Simulation summary

r2SCAN+rVV10 gives a surface Si atom (bonded to 3 N and H; 0.3 Å below the adsorbate-free surface's top heavy atom) beside intact adsorbed SiH4 on bare β-Si3N4(0001) (coverage 0.67 per nm²) (remark: the surface is metastable, as it has a lower form; at best metastable, as a reacted form is lower) a shortest Si–N bond length of 1.61 Å, a maximum bond distance r_max(Si–N) of 1.78 Å and a Si–H bond length of 1.64 Å.